Formula, Space group, Case, Functional, Remark, Result, experiment
Na2InGaTe4, I-42m, -, PBEsol, -, formation energy -0.48 eV per atom, -
MoFe3, "Pm-3m, no. 221", -, r2SCAN+SOC, doubtful, net magnetic moment 0.96 μB per atom, -
LiSc4Ir2, "R-3m, no. 166", -, PET-OMat-S (machine-learned potential), -, bulk modulus 95 GPa, -
Cd2Sn2PSb3, "C2, no. 5", -, CAM-B3LYP, -, calculated band gap 2.30 eV, -
PdGa4, Ccce, -, MACE-MPA-0 (machine-learned potential), without LO-TO splitting, highest zone-center phonon frequency 184 cm⁻¹, -
ordered InP0.6As0.4, "C2, no. 5", -, GFN1-xTB (tight binding), -, elastic Debye temperature 226.8 K, -
Sn2Sb2Te3S2, "Cm, no. 8", -, LDA, doubtful: it includes the strain energy of another functional's geometry, formation energy -0.18 eV per atom, -
TiFe2Zn, "P4/mmm, no. 123", with the lattice vectors of TiFe2Cd, SevenNet-0 (machine-learned potential), doubtful: it relaxed to a cell whose proportions differ from the given one's by over 8%, elastic constant C11 68.40 GPa; elastic constant C12 22.31 GPa; elastic constant C13 -3.76 GPa; elastic constant C33 -53.03 GPa; elastic constant C44 14.77 GPa, -
Fe3Pt2Ni, "P3m1, no. 156", -, HSE06, -, volume 13.5 Å³ per atom, -
Li2PbCrO4, I-42m, -, PBEsol, -, calculated band gap 0.00 eV, -
TaRhNi2, P4/mmm, -, PBEsol, -, elastic Debye temperature 445.9 K, -
Ti, "Fd-3m, no. 227", -, r²SCAN, -, bulk modulus 100 GPa, Ti (P63/mmc): bulk modulus 105.1 GPa (isothermal)
Zr3PtNiAgAl3, "P-62m, no. 189", -, MACE-MPA-0 (machine-learned potential), -, shear modulus (Hill average) 42.11 GPa; Young's modulus (Hill average) 113.3 GPa; highest zone-centre vibration of the computed cell 324.0 cm⁻¹; energy relative to the P-6 order 5.387 meV/atom; Poisson's ratio (Hill average) 0.345; longitudinal speed of sound in a polycrystal 4.883 km/s, -
MgRhF6, "R-3, no. 148", -, r²SCAN, -, largest spin moment on one atom 0.729 μB, -
ordered Mg0.25Hg0.75Se, "R3m, no. 160", -, LDA, -, calculated band gap 0.00 eV, -
Sc4ZrHg, P4/mmm, -, PET-OMat-S (machine-learned potential), -, lowest optical phonon at the zone centre (negative if imaginary) 57.08 cm⁻¹, -